With r2SCAN meta-GGA, we obtain for PtCo3 (I4/mmm, No. 139) a colour CIELAB (L*) of 83, a colour CIELAB (a*) of 3, a colour CIELAB (b*) of 0.00 and a colour CIELAB (C*) of 3.

Calculations on MnFrP4O12 (P21, No. 4) with r2SCAN+U yield a magnetic moment of 0.2 μB/atom.

With r2SCAN meta-GGA, we obtain for Ga8Rh4Ca (I4/mmm, No. 139) a formation energy of -0.6 eV/atom.

Calculations on AuTi2HfN (P4/mmm, No. 123) with r2SCAN meta-GGA yield a unscreened plasma energy of free electrons of 2.87 eV, a least unscreened plasma energy over polarisations of 2.26 eV, a lowest plasmon of 13.82 eV, a sunlight absorbed by an opaque piece of 47 %, a daylight through a 10 nm film of 24 % and a width of hyperbolic range of 0.00 eV.

Calculations on HgO (I4/mmm) with r2SCAN meta-GGA yield a mean Bader charge (Hg) of 1.00 e and a mean Bader charge (O) of -1.00 e.

With HSE06 hybrid DFT, we obtain for TiCu2Fr2Te4 (C222, No. 21) a theoretical band gap of 1.6 eV.

Calculations on La6SiP2Se3 (C2/m) with r2SCAN+rVV10 yield a wavelength (dip in reflectance) of 620 nm and a reflectance (dip in reflectance) of 21 %.

With r2SCAN+rVV10, we obtain for PdY2Te (Cmcm, No. 63) a states at the Fermi level of 0.71 per eV per atom.

Calculations on AuTi4SiC2 (P-6m2, No. 187) with r2SCAN meta-GGA yield a mean Bader charge (Ti) of 1.56 e, a mean Bader charge (Au) of -1.12 e, a mean Bader charge (Si) of -1.08 e and a mean Bader charge (C) of -2.02 e.

With r2SCAN meta-GGA, we obtain for GaRhTi6 (Amm2, No. 38) a resistivity times mean free path along worst axis of 50.6 ×10⁻¹⁶ Ω m².

Calculations on TaBaKS4 (P21/m, No. 11) with r2SCAN+rVV10 yield a shear modulus of 9.0 GPa, a Young's modulus of 23.6 GPa, a Poisson ratio of 0.31, a density of 3.91 g/cm³, a hydrostatic bulk modulus of 19.8 GPa and a universal anisotropy index of 1.6.

Calculations on Ca2GeB2O7 (P-421m, No. 113) with r2SCAN meta-GGA yield an electron effective mass of 0.60 m_e.

With r2SCAN meta-GGA, we obtain for CuCrMg14 (P-6m2, No. 187) a magnetic moment of 0.0 μB/atom.

With r2SCAN meta-GGA, we obtain for Ag2Ir2Y5 (Cmce, No. 64) a states at the Fermi level of 0.84 per eV per atom.

Calculations on InNi4 (I4/m, No. 87) with r2SCAN meta-GGA yield a theoretical band gap of 0.0 eV.

With r2SCAN meta-GGA, we obtain for La2CuAsS5 (Cmc21) a bulk over shear modulus of 3.67, a longitudinal sound speed of 4.33 km/s, a transverse sound speed of 1.94 km/s, a mean sound speed of 2.19 km/s, a Debye temperature of 232 K and a minimum lattice thermal conductivity of 0.58 W/(m K).

Calculations on C16H9MnO6 (P-1, No. 2) with r2SCAN+rVV10 yield a nearest neighbours (H–O) of 1.02 Å, a nearest neighbours (H–C) of 1.08 Å, a nearest neighbours (C–O) of 1.15 Å, a nearest neighbours (C–C) of 1.38 Å and a nearest neighbours (Mn–C) of 1.77 Å.

With r2SCAN meta-GGA, we obtain for Ti3ZnC (Cmcm) a states at the Fermi level per eV per atom of its element (Ti 3d) of 0.86, a states at the Fermi level per eV per atom of its element (Zn 3d) of 0.025 and a states at the Fermi level per eV per atom of its element (C 2p) of 0.038.

Calculations on Ru5V4Ti (P4/mmm, No. 123) with r2SCAN meta-GGA yield a mean Bader basin volume (Ti) of 8.8 Å³, a mean Bader basin volume (V) of 9.4 Å³ and a mean Bader basin volume (Ru) of 18.0 Å³.

Calculations on BiCa2F (P21/c, No. 14) with r2SCAN+rVV10 yield a shear modulus of 24.8 GPa, a Young's modulus of 62.6 GPa, a Poisson ratio of 0.26, a density of 4.93 g/cm³, a hydrostatic bulk modulus of 42.7 GPa and a universal anisotropy index of 0.56.

With r2SCAN meta-GGA, we obtain for SrCaLaSbO6 (Pc) a mean Bader charge (Sr) of 1.62 e, a mean Bader charge (Ca) of 1.57 e, a mean Bader charge (La) of 2.16 e, a mean Bader charge (Sb) of 3.03 e and a mean Bader charge (O) of -1.40 e.

With r2SCAN meta-GGA, we obtain for Zn3AgCa2Ge4 (P-4m2, No. 115) a mean Bader basin volume (Ca) of 14.6 Å³, a mean Bader basin volume (Ag) of 20.9 Å³, a mean Bader basin volume (Zn) of 16.7 Å³ and a mean Bader basin volume (Ge) of 23.7 Å³.

Calculations on PbAsF5 (P1, No. 1) with r2SCAN meta-GGA yield an electron density of states mass of 2.3 m_e, an effective density of conduction states at 300 K of 8.6e+19 per cm³, a distance to the next conduction band of 0.58 eV, a hole mass of 2.5 m_e, a hole density of states mass of 4.7 m_e and an effective density of valence states at 300 K of 2.5e+20 per cm³.

With r2SCAN meta-GGA, we obtain for K3SrB2O6 (P-3m1, No. 164) an interband ε2 (0.5 eV) of 0.00, an interband ε2 (0.75 eV) of 0.00, an interband ε2 (1 eV) of 1.3, an interband ε2 (1.25 eV) of 1.9, an interband ε2 (1.5 eV) of 1.0 and an interband ε2 (2 eV) of 0.00.

Calculations on LaCaC4 (C2/m, No. 12) with r2SCAN meta-GGA yield a states at the Fermi level of 0.18 per eV per atom.

Calculations on Sr2VP3O12 (C2/c, No. 15) with r2SCAN meta-GGA yield a volume of 13 Å³/atom.

Calculations on C22H40N2O4 (P-1, No. 2) with r2SCAN+rVV10 yield a mean Bader charge (C) of 0.27 e, a mean Bader charge (H) of 0.04 e, a mean Bader charge (O) of -1.25 e and a mean Bader charge (N) of -1.31 e.

Calculations on BiZnBa2Sb (Cmc21, No. 36) with r2SCAN+rVV10 yield an electron effective mass of 0.16 m_e.

With r2SCAN+rVV10, we obtain for BiBa2Sb2 (P4/mbm, No. 127) a mean Bader basin volume (Ba) of 29.5 Å³, a mean Bader basin volume (Bi) of 43.9 Å³ and a mean Bader basin volume (Sb) of 39.5 Å³.

With r2SCAN meta-GGA, we obtain for AuRh4Ti3 (P4/mmm, No. 123) a plasma frequency of 2.86 eV, a rms Fermi velocity of 2.98 ×10⁵ m/s, a resistivity times mean free path of 20.3 ×10⁻¹⁶ Ω m², a lowest plasma frequency of 2.09 eV, a highest plasma frequency of 3.99 eV and a resistivity times mean free path along best axis of 10.6 ×10⁻¹⁶ Ω m².

Calculations on PbK2SeS (P21/m, No. 11) with r2SCAN+rVV10 yield a volume of 35 Å³/atom.

Calculations on HoBe3As3 (R-3) with r2SCAN meta-GGA yield a quadrupole coupling size (As) of 22.4 MHz and a highest NQR line (As) of 12.9 MHz.